Relaxed structures from a DFT study of Cd on Si's site at the 30° Shockley partial in Si (Fd-3m)

They can include metastable forms and reference structures, such as a clean host or a free molecule. Learned potentials proposed many of the starting structures, and made any amorphous part.

The defect in the dipole's cell (CdSi575), relaxed in r2SCAN with forces of up to 0.15 eV/Å left:
576
Lattice="20.5541 -18.8822 0.9265 19.5229 18.8822 -0.7957 0 0 15.3992" pbc="T T T"
Si 12.01 9.03 -0.309
Si 27.556 9.824 -0.274
Si 25.382 6.669 -0.178
Si 25.355 9.018 -0.189
Si 14.244 9.813 -0.196
Si 14.26 12.18 -0.177
Si 16.548 3.543 -0.077
Si 23.226 3.529 -0.07
Si 16.5 5.896 -0.146
Si 23.172 5.881 -0.125
Si 18.727 6.669 -0.121
Si 18.708 9.026 -0.137
Si 20.931 9.807 -0.135
Si 20.938 12.163 -0.107
Si 23.157 12.947 -0.135
Si 16.501 12.954 -0.115
Si 23.193 15.303 -0.07
Si 21.018 2.74 -0.042
Si 16.559 15.313 -0.043
Si 18.801 16.105 -0.021
Si 12.378 -0.409 0.141
Si 18.913 -0.396 0.093
Si 14.549 0.393 0.071
Si 21.118 0.386 0.07
Si 19.047 -2.751 0.197
Si 12.417 -2.776 0.264
Si 25.758 -2.748 0.262
Si 28.09 -6.661 0.416
Si 10.283 -6.035 0.43
Si 10.28 -3.727 0.433
Si 30.329 -3.444 0.449
Si 30.325 -5.836 0.511
Si 8.044 -6.727 0.551
Si 5.879 -2.781 0.666
Si 32.599 -2.716 0.83
Si 5.956 -0.403 0.844
Si 3.791 0.39 0.926
Si 39.551 -0.41 1.059
Si 37.36 0.397 1.114
Si 4.076 2.736 1.138
Si 6.337 3.523 1.237
Si 32.819 -0.375 1.279
Si 6.386 5.888 1.316
Si 33.114 3.607 1.427
Si 33.131 5.946 1.47
Si 8.634 6.645 1.519
Si 30.906 2.872 1.649
Si 28.698 6.715 1.603
Si 28.675 9.053 1.62
Si 10.885 9.841 1.583
Si 9.187 -0.625 1.714
Si 10.953 2.694 1.682
Si 13.14 5.881 1.684
Si 26.504 5.893 1.735
Si 15.363 9.034 1.743
Si 24.252 9.798 1.747
Si 13.175 3.518 1.765
Si 26.547 3.54 1.787
Si 19.844 5.881 1.813
Si 15.369 6.673 1.763
Si 22.061 6.663 1.801
Si 22.037 9.016 1.787
Si 17.594 9.811 1.786
Si 24.252 12.147 1.772
Si 17.607 12.17 1.813
Si 19.836 12.953 1.827
Si 28.828 -0.381 1.945
Si 24.477 0.387 1.944
Si 24.349 2.741 1.854
Si 17.679 2.75 1.866
Si 19.898 3.527 1.872
Si 19.887 15.31 1.898
Si 22.112 16.104 1.879
Si 15.595 -0.397 2.043
Si 22.272 -0.404 1.985
Si 11.246 0.368 2.037
Si 17.799 0.399 2.009
Si 17.964 -16.117 2.087
Si 20.191 -15.323 2.067
Si 20.24 -12.966 2.136
Si 20.176 -3.541 2.131
Si 15.72 -2.75 2.127
Si 22.393 -2.758 2.132
Si 15.819 -12.158 2.191
Si 22.471 -12.188 2.159
Si 15.814 -9.808 2.214
Si 22.482 -9.826 2.199
Si 18.033 -9.028 2.174
Si 18.013 -6.674 2.182
Si 24.705 -6.684 2.241
Si 13.564 -5.902 2.236
Si 20.234 -5.899 2.202
Si 13.522 -3.549 2.189
Si 26.9 -3.531 2.229
Si 11.368 -9.065 2.329
Si 24.717 -9.047 2.263
Si 26.937 -5.895 2.313
Si 9.168 -2.885 2.325
Si 29.124 -2.707 2.305
Si 30.889 0.612 2.261
Si 29.213 -9.854 2.406
Si 11.37 -6.727 2.365
Si 31.449 -6.659 2.47
Si 6.94 -5.959 2.496
Si 6.96 -3.622 2.543
Si 33.699 -5.904 2.665
Si 33.744 -3.54 2.738
Si 7.256 0.361 2.694
Si 36.012 -2.774 2.815
Si 2.718 -0.409 2.852
Si 0.525 0.393 2.904
Si 36.289 -0.42 3.033
Si 34.123 0.381 3.127
Si 7.48 2.701 3.148
Si 34.198 2.762 3.302
Si 32.023 6.714 3.414
Si 9.75 3.432 3.536
Si 29.789 3.713 3.54
Si 9.758 5.823 3.479
Si 29.784 6.021 3.538
Si 11.998 9.031 3.537
Si 11.992 6.65 3.581
Si 27.579 9.808 3.579
Si 14.318 2.738 3.731
Si 27.651 2.765 3.713
Si 16.496 5.887 3.703
Si 23.183 5.881 3.723
Si 18.723 6.666 3.73
Si 25.393 6.672 3.669
Si 18.709 9.023 3.713
Si 25.366 9.022 3.661
Si 14.234 9.817 3.654
Si 20.932 9.807 3.715
Si 14.252 12.186 3.678
Si 20.944 12.165 3.741
Si 23.166 12.949 3.713
Si 16.495 12.956 3.741
Si 27.694 0.397 3.842
Si 21.027 2.74 3.805
Si 16.544 3.529 3.771
Si 23.235 3.526 3.777
Si 16.547 15.315 3.817
Si 23.214 15.307 3.776
Si 18.787 16.106 3.837
Si 18.952 -0.386 3.924
Si 25.522 -0.405 3.918
Si 21.16 0.387 3.906
Si 21.278 -16.124 3.983
Si 23.533 -15.367 3.991
Si 16.881 -15.317 4.036
Si 19.048 -2.738 4.034
Si 12.225 -0.428 4.047
Si 14.438 0.388 3.951
Si 16.913 -12.961 4.097
Si 23.601 -13.027 4.051
Si 19.134 -12.178 4.069
Si 19.133 -9.822 4.097
Si 21.365 -9.058 4.128
Si 14.668 -9.025 4.126
Si 14.682 -6.676 4.148
Si 21.347 -6.695 4.144
Si 16.893 -5.886 4.102
Si 23.52 -3.551 4.08
Si 16.842 -3.534 4.052
Si 12.413 -2.773 4.121
Si 25.74 -2.753 4.116
Si 25.825 -12.199 4.157
Si 12.477 -9.837 4.223
Si 25.861 -9.83 4.191
Si 23.569 -5.908 4.152
Si 28.098 -9.046 4.303
Si 28.085 -6.666 4.266
Si 10.241 -5.915 4.287
Si 10.223 -3.554 4.296
Si 30.342 -3.455 4.292
Si 8.043 -6.728 4.403
Si 30.326 -5.844 4.357
Si 5.918 -2.795 4.509
Si 6.134 -0.434 4.633
Si 32.627 -2.736 4.659
Si 3.926 0.384 4.74
Si 30.933 0.607 4.717
Si 32.985 -0.407 5.026
Si 39.492 -0.408 4.952
Si 37.297 0.393 5.016
Si 4.088 2.747 4.996
Si 6.35 3.514 5.074
Si 33.13 3.609 5.247
Si 6.393 5.881 5.159
Si 33.135 5.946 5.315
Si 30.93 2.86 5.37
Si 8.637 6.644 5.365
Si 10.882 9.842 5.434
Si 10.924 2.68 5.546
Si 13.129 5.87 5.536
Si 28.697 6.72 5.503
Si 28.683 9.056 5.501
Si 13.159 3.503 5.618
Si 26.541 3.543 5.638
Si 26.499 5.896 5.592
Si 15.363 6.663 5.612
Si 22.063 6.662 5.646
Si 15.358 9.026 5.587
Si 22.037 9.015 5.635
Si 17.591 9.805 5.633
Si 24.252 9.796 5.597
Si 24.248 12.144 5.626
Si 28.985 -0.364 5.694
Si 17.683 2.749 5.713
Si 24.343 2.742 5.712
Si 19.901 3.527 5.718
Si 19.846 5.882 5.66
Si 17.611 12.165 5.659
Si 19.84 12.951 5.674
Si 19.893 15.309 5.741
Si 22.121 16.105 5.72
Si 15.63 -0.397 5.849
Si 17.826 0.398 5.831
Si 24.441 0.387 5.838
Si 17.953 -16.12 5.946
Si 20.182 -15.325 5.922
Si 22.545 -9.952 5.949
Si 22.244 -0.408 5.864
Si 20.24 -12.968 5.983
Si 22.498 -12.26 5.962
Si 15.82 -12.154 6.034
Si 15.755 -9.805 6.034
Si 17.949 -9.021 5.98
Si 17.996 -6.667 6.031
Si 13.53 -3.554 6.039
Si 20.159 -3.525 5.972
Si 15.727 -2.751 5.971
Si 22.386 -2.765 5.987
Si 11.09 0.349 5.987
Si 24.72 -9.064 6.103
Si 24.688 -6.694 6.095
Si 13.57 -5.906 6.08
Si 20.216 -5.884 6.052
Si 26.911 -3.522 6.074
Si 29.149 -2.697 6.139
Si 11.381 -9.067 6.165
Si 11.374 -6.731 6.167
Si 26.93 -5.894 6.162
Si 29.211 -9.855 6.257
Si 31.445 -6.657 6.323
Si 9.143 -2.875 6.303
Si 6.935 -5.961 6.351
Si 6.943 -3.624 6.421
Si 33.69 -5.897 6.523
Si 33.73 -3.529 6.604
Si 7.092 0.392 6.648
Si 35.993 -2.763 6.676
Si 2.777 -0.408 6.651
Si 0.585 0.401 6.715
Si 36.152 -0.399 6.931
Si 9.142 -0.623 6.958
Si 33.942 0.417 7.04
Si 7.452 2.721 7.02
Si 34.154 2.778 7.159
Si 9.751 5.829 7.334
Si 32.032 6.717 7.264
Si 9.735 3.441 7.393
Si 29.852 3.543 7.376
Si 29.832 5.905 7.382
Si 11.988 6.651 7.432
Si 11.999 9.03 7.385
Si 27.564 9.823 7.43
Si 25.383 6.668 7.522
Si 25.361 9.017 7.512
Si 14.237 9.812 7.5
Si 14.259 12.179 7.521
Si 27.852 0.419 7.634
Si 14.331 2.739 7.577
Si 27.661 2.765 7.556
Si 16.55 3.536 7.619
Si 23.227 3.528 7.629
Si 16.501 5.891 7.551
Si 23.173 5.881 7.574
Si 18.727 6.668 7.578
Si 18.708 9.025 7.562
Si 20.931 9.806 7.564
Si 20.939 12.163 7.593
Si 23.158 12.948 7.565
Si 16.501 12.954 7.584
Si 23.192 15.304 7.631
Si 25.637 -0.392 7.737
Si 21.019 2.739 7.657
Si 16.559 15.314 7.656
Si 18.8 16.108 7.679
Si 21.292 -16.111 7.83
Si 12.379 -0.41 7.84
Si 18.909 -0.391 7.789
Si 14.551 0.392 7.77
Si 21.118 0.384 7.768
Si 16.856 -15.323 7.888
Si 23.536 -15.329 7.856
Si 16.907 -12.965 7.944
Si 23.594 -12.97 7.929
Si 19.128 -12.162 7.907
Si 18.984 -9.821 7.876
Si 16.834 -3.53 7.908
Si 23.534 -3.534 7.932
Si 19.042 -2.743 7.893
Si 25.835 -12.2 8.006
Si 25.859 -9.832 8.042
Si 14.699 -9.028 8.002
Cd 21.381 -9.038 7.98
Si 14.675 -6.679 8.004
Si 21.3 -6.513 8.04
Si 16.885 -5.884 7.957
Si 23.569 -5.9 8.011
Si 12.42 -2.777 7.964
Si 25.762 -2.743 7.963
Si 12.486 -9.818 8.087
Si 28.086 -6.664 8.112
Si 10.286 -6.035 8.131
Si 10.283 -3.727 8.133
Si 30.327 -3.445 8.147
Si 28.093 -9.045 8.155
Si 30.322 -5.837 8.209
Si 8.046 -6.727 8.251
Si 5.877 -2.776 8.366
Si 32.598 -2.716 8.529
Si 5.953 -0.395 8.545
Si 3.788 0.406 8.635
Si 39.552 -0.405 8.76
Si 37.363 0.405 8.813
Si 4.069 2.759 8.858
Si 6.337 3.527 8.942
Si 32.819 -0.375 8.98
Si 6.386 5.891 9.021
Si 33.117 3.611 9.126
Si 33.139 5.951 9.17
Si 8.634 6.647 9.222
Si 30.908 2.876 9.349
Si 28.702 6.717 9.304
Si 28.685 9.054 9.326
Si 10.884 9.842 9.283
Si 9.187 -0.625 9.414
Si 10.952 2.694 9.381
Si 13.139 5.881 9.383
Si 26.506 5.895 9.435
Si 15.359 9.032 9.439
Si 24.253 9.797 9.446
Si 13.175 3.518 9.464
Si 26.55 3.542 9.487
Si 19.843 5.881 9.512
Si 15.369 6.671 9.461
Si 22.061 6.663 9.5
Si 22.038 9.016 9.486
Si 17.591 9.811 9.483
Si 24.253 12.146 9.471
Si 17.606 12.17 9.512
Si 19.835 12.954 9.526
Si 28.831 -0.376 9.645
Si 24.48 0.392 9.645
Si 17.678 2.749 9.567
Si 24.351 2.746 9.555
Si 19.898 3.526 9.571
Si 19.886 15.311 9.597
Si 22.11 16.107 9.578
Si 15.594 -0.396 9.745
Si 22.274 -0.396 9.686
Si 11.246 0.368 9.737
Si 17.799 0.398 9.712
Si 17.969 -16.104 9.784
Si 20.195 -15.296 9.762
Si 20.251 -12.928 9.827
Si 22.394 -2.75 9.835
Si 15.722 -2.749 9.832
Si 22.493 -12.162 9.856
Si 15.83 -12.148 9.888
Si 15.811 -9.797 9.922
Si 18.033 -9.014 9.862
Si 18.007 -6.659 9.882
Si 24.718 -6.679 9.945
Si 13.567 -5.903 9.94
Si 20.202 -5.808 9.937
Si 13.524 -3.55 9.892
Si 20.154 -3.472 9.859
Si 26.906 -3.524 9.929
Si 22.645 -9.819 10.011
Si 11.383 -9.064 10.042
Si 24.819 -9.044 10.007
Si 26.947 -5.887 10.014
Si 9.169 -2.885 10.024
Si 29.13 -2.702 10.005
Si 30.892 0.617 9.962
Si 29.212 -9.852 10.111
Si 11.372 -6.726 10.067
Si 31.452 -6.657 10.167
Si 6.941 -5.958 10.195
Si 6.96 -3.619 10.242
Si 33.7 -5.902 10.363
Si 33.745 -3.538 10.437
Si 7.258 0.363 10.394
Si 36.013 -2.77 10.514
Si 2.715 -0.406 10.553
Si 0.525 0.405 10.603
Si 36.291 -0.414 10.731
Si 34.126 0.386 10.826
Si 7.482 2.703 10.85
Si 34.202 2.768 11.001
Si 32.03 6.717 11.115
Si 9.751 3.433 11.237
Si 29.792 3.718 11.241
Si 9.759 5.824 11.181
Si 29.789 6.026 11.239
Si 11.999 9.032 11.238
Si 11.992 6.651 11.281
Si 27.58 9.809 11.279
Si 14.318 2.739 11.431
Si 27.654 2.769 11.414
Si 16.495 5.887 11.402
Si 23.183 5.883 11.423
Si 18.722 6.666 11.428
Si 25.394 6.673 11.369
Si 18.707 9.023 11.41
Si 25.367 9.023 11.361
Si 14.235 9.817 11.352
Si 20.93 9.807 11.412
Si 14.253 12.186 11.376
Si 20.943 12.164 11.439
Si 23.166 12.948 11.411
Si 16.495 12.957 11.439
Si 27.698 0.402 11.542
Si 21.028 2.745 11.506
Si 16.543 3.53 11.472
Si 23.236 3.529 11.478
Si 16.547 15.317 11.515
Si 23.214 15.306 11.473
Si 18.787 16.109 11.535
Si 18.946 -0.365 11.641
Si 25.526 -0.398 11.619
Si 21.16 0.392 11.608
Si 21.276 -16.106 11.682
Si 16.886 -15.308 11.734
Si 23.524 -15.327 11.715
Si 12.226 -0.428 11.747
Si 14.438 0.389 11.652
Si 16.923 -12.95 11.796
Si 23.589 -12.967 11.788
Si 19.144 -12.162 11.767
Si 19.164 -9.806 11.777
Si 21.394 -9.022 11.821
Si 21.352 -6.663 11.826
Si 16.896 -5.885 11.809
Si 16.843 -3.531 11.759
Si 23.527 -3.539 11.78
Si 12.413 -2.773 11.822
Si 19.038 -2.708 11.766
Si 25.747 -2.745 11.815
Si 25.832 -12.188 11.865
Si 12.501 -9.834 11.939
Si 25.917 -9.821 11.932
Si 14.703 -9.024 11.857
Si 14.687 -6.675 11.855
Si 23.581 -5.895 11.85
Si 28.136 -9.039 12.032
Si 28.102 -6.659 11.966
Si 10.242 -5.915 11.989
Si 10.223 -3.554 11.996
Si 30.348 -3.449 11.992
Si 8.044 -6.727 12.102
Si 30.337 -5.837 12.057
Si 5.916 -2.795 12.208
Si 6.133 -0.433 12.332
Si 32.631 -2.731 12.359
Si 3.926 0.388 12.438
Si 30.936 0.612 12.417
Si 39.492 -0.404 12.649
Si 32.988 -0.401 12.725
Si 37.299 0.4 12.716
Si 4.088 2.751 12.699
Si 6.351 3.515 12.776
Si 33.135 3.615 12.947
Si 6.394 5.883 12.865
Si 33.143 5.952 13.016
Si 30.934 2.866 13.07
Si 8.641 6.644 13.069
Si 10.897 9.844 13.145
Si 10.926 2.68 13.245
Si 13.131 5.871 13.236
Si 28.697 6.721 13.202
Si 28.683 9.057 13.201
Si 13.161 3.504 13.318
Si 26.542 3.546 13.339
Si 26.5 5.898 13.292
Si 15.364 6.664 13.311
Si 22.062 6.664 13.346
Si 15.359 9.027 13.286
Si 22.035 9.016 13.333
Si 17.592 9.806 13.332
Si 24.249 9.796 13.294
Si 24.247 12.144 13.325
Si 28.989 -0.358 13.395
Si 24.345 2.745 13.413
Si 17.681 2.758 13.419
Si 19.9 3.529 13.419
Si 19.846 5.883 13.359
Si 17.61 12.165 13.358
Si 19.839 12.951 13.372
Si 19.892 15.308 13.438
Si 22.121 16.101 13.416
Si 17.821 0.411 13.543
Si 24.444 0.391 13.539
Si 17.956 -16.112 13.645
Si 20.184 -15.314 13.623
Si 15.63 -0.396 13.551
Si 22.247 -0.401 13.564
Si 20.239 -12.955 13.688
Si 15.829 -12.151 13.736
Si 22.47 -12.168 13.705
Si 18.049 -9.023 13.715
Si 18.015 -6.67 13.732
Si 20.231 -5.886 13.744
Si 13.53 -3.553 13.742
Si 20.172 -3.529 13.682
Si 15.726 -2.75 13.675
Si 22.391 -2.753 13.685
Si 11.09 0.349 13.686
Si 15.829 -9.802 13.763
Si 22.494 -9.806 13.759
Si 24.733 -9.033 13.809
Si 24.72 -6.67 13.789
Si 13.572 -5.906 13.784
Si 26.92 -3.511 13.773
Si 29.156 -2.69 13.84
Si 11.382 -9.068 13.867
Si 11.376 -6.731 13.868
Si 26.954 -5.879 13.859
Si 29.234 -9.855 13.976
Si 31.45 -6.655 14.025
Si 6.934 -5.962 14.048
Si 9.142 -2.875 14.001
Si 6.943 -3.625 14.119
Si 33.694 -5.895 14.223
Si 33.732 -3.527 14.304
Si 2.776 -0.414 14.345
Si 7.092 0.39 14.347
Si 35.994 -2.763 14.375
Si 0.586 0.397 14.414
Si 36.153 -0.399 14.629
Si 9.143 -0.623 14.657
Si 33.945 0.422 14.74
Si 7.456 2.718 14.719
Si 34.159 2.784 14.859
Si 9.755 5.827 15.034
Si 32.029 6.716 14.963
Si 9.738 3.44 15.093
Si 29.851 3.543 15.076
Si 29.831 5.904 15.081
Si 11.991 6.65 15.132
Si 27.849 0.417 15.335
Si 14.331 2.74 15.277
Si 27.66 2.763 15.256
Si 25.636 -0.398 15.436
Si 21.29 -16.117 15.527
Si 16.862 -15.316 15.59
Si 23.531 -15.327 15.552
Si 16.91 -12.958 15.65
Si 23.584 -12.965 15.627
Si 19.133 -12.172 15.622
Si 19.146 -9.814 15.645
Si 16.839 -3.537 15.607
Si 23.531 -3.538 15.626
Si 25.827 -12.195 15.706
Si 25.849 -9.825 15.747
Si 14.708 -9.032 15.699
Si 21.371 -9.033 15.675
Si 14.681 -6.682 15.705
Si 21.353 -6.675 15.676
Si 16.893 -5.892 15.657
Si 23.581 -5.896 15.697
Si 12.492 -9.819 15.783
Si 28.09 -9.042 15.859
